DFT results

crystal & symmetry & case & theory & calculated direct band gap [eV] \\
\hline
BeHgS2 & R3m & (11-20) surface, 5.6 Å film & HSE & 2.812 \\
BiScCa$_{2}$O$_{6}$ & P2$_{1}$/c & (010) slab, 11.5 Å film & GGA-PBEsol & 1.278 \\
ordered Mg$_{0.2}$Cd$_{0.8}$Te & R3m & (11$\bar{2}$0) slab, 6.9 Å film & HSE & 2.419 \\
CdBaOS & P6$_{3}$mc & - & PBEsol+D3 & 1.944 \\
MgZn4Se5 & I-4 & - & HSE & 2.579 \\
ZrHg$_{3}$Se$_{2}$Br$_{6}$ & P2$_{1}$/c & - & r²SCAN & 2.530 \\
Zn$_{2}$Be$_{2}$MgS$_{5}$ & R3m & (11$\bar{2}$0) slab, 7.3 Å film & N12-SX & 4.288 \\
CdGePAs & Cc & (010) surface, 12.4 Å film & HSE & 1.673 \\